Computed values

formula, method, remark, energy relative to the P63/m phase [meV per atom]
spinel Ge3N4, GGA-PBEsol, doubtful, 17.62